Computed values

Calculations on HfNb$_3$AuIn (P1) with rMS-RPBEl (remark: doubtful: it includes the strain energy of another functional's geometry) yield a formation enthalpy of -0.16 eV per atom.
With SevenNet-0 (machine-learned potential), we obtain for Sn3Ge2C (I-4m2) (remark: doubtful: it relaxed to a cell whose proportions differ from the given one's by over 8%) a formation enthalpy of 0.47 eV per atom.
With HSE06, we obtain for Pt$_2$Ge (I4/mmm) (remark: doubtful: it includes the strain energy of another functional's geometry) a formation enthalpy of -0.55 eV per atom.
With r2SCAN+rVV10, we obtain for HfTiMnPd (P4mm) (remark: doubtful: it includes the strain energy of another functional's geometry) a formation enthalpy of -0.40 eV per atom.
With HSE06, we obtain for SrZn$_2$PbTeSe$_3$ (Pm) a formation enthalpy of -0.98 eV per atom.
Calculations on YNi$_2$B$_2$ (C2/c) with PBEsol yield a formation enthalpy of -0.60 eV per atom.
With HSE06, we obtain for LiCuC2 (P4/mmm) a formation enthalpy of 0.28 eV per atom.
With r2SCAN, we obtain for CrIr$_2$ (C2/m) a formation enthalpy of -0.14 eV per atom.
Calculations on YAgS$_2$ (P3m1) with PBEsol yield a formation enthalpy of -1.38 eV per atom.
With optB86b-vdW, we obtain for HfZrSn$_2$O$_8$ (C2) (remark: doubtful: it includes the strain energy of another functional's geometry) a formation enthalpy of -2.75 eV per atom.
Calculations on TlGeSbBr$_6$ (P312) with HSE06 yield a formation enthalpy of -0.74 eV per atom.
Calculations on Ir$_4$SbAs$_3$Se$_4$ (R3) with r2SCAN yield a formation enthalpy of -0.57 eV per atom.
Calculations on LiTaNb$_2$O$_8$ (Cm) with SCAN+rVV10 yield a formation enthalpy of -2.93 eV per atom.
With vdW-DF-cx, we obtain for Ba$_2$Sb$_3$AsBi$_2$ (P1) (remark: doubtful: it includes the strain energy of another functional's geometry) a formation enthalpy of -0.49 eV per atom.
With r2SCAN+D3(BJ), we obtain for Hf3GeO8 (Pmmm) a formation enthalpy of -3.23 eV per atom.
Calculations on YSc$_6$InN$_8$ (Cmmm) with HSE06 yield a formation enthalpy of -1.73 eV per atom.
With LAK, we obtain for PdAuCu (I4mm) (remark: doubtful: it relaxed to a cell whose proportions differ from the given one's by over 8%) a formation enthalpy of -0.13 eV per atom.
With r2SCAN-L, we obtain for Ta$_6$Ge$_2$P (P-62m) (remark: doubtful: it includes the strain energy of another functional's geometry) a formation enthalpy of -0.38 eV per atom.
With PBEsol, we obtain for ordered In$_{0.375}$Ga$_{0.625}$Sb (R3m) a formation enthalpy of -0.08 eV per atom.
Calculations on Mg$_2$SnGe$_2$O$_8$ (C2/m) with r2SCAN yield a formation enthalpy of -2.15 eV per atom.
With r2SCAN, we obtain for Ti$_3$Pt$_2$NiGa$_3$ (P-62m) a formation enthalpy of -0.81 eV per atom.
Calculations on Pb$_2$Hg$_2$Zn$_3$Te$_7$ (R3m) with HSE06 yield a formation enthalpy of -0.38 eV per atom.
Calculations on SrAu2Al (R-3m) with MS-PBEl (remark: doubtful: it includes the strain energy of another functional's geometry) yield a formation enthalpy of -0.71 eV per atom.
With BEEF-vdW, we obtain for BaCdCu$_2$Zn (I-4m2) a formation enthalpy of -0.13 eV per atom.
With r2SCAN, we obtain for RbAu2PS4 (I222) a formation enthalpy of -0.56 eV per atom.
Calculations on EuP2O4I (P4/mmm) with HSE06 yield a formation enthalpy of -1.24 eV per atom.
Calculations on ScAs$_3$Se$_6$ (R3m) with vdW-DF-cx yield a formation enthalpy of -0.52 eV per atom.
With r2SCAN, we obtain for CaNiN (P4$_2$/mmc) a formation enthalpy of -0.76 eV per atom.
Calculations on YZrNi4Ga2 (P-6m2) with MACE-MPA-0 (machine-learned potential) yield a formation enthalpy of -0.57 eV per atom.
With vdW-DF-cx, we obtain for HfZrSn$_2$Se$_8$ (P-1) (remark: doubtful: it includes the strain energy of another functional's geometry) a formation enthalpy of -0.80 eV per atom.
Calculations on MgYInSiO6 (R3) with r2SCAN yield a formation enthalpy of -2.86 eV per atom.
With MACE-MPA-0 (machine-learned potential), we obtain for In$_4$Al$_2$As$_3$Sb$_3$ (P3m1) a formation enthalpy of -0.19 eV per atom.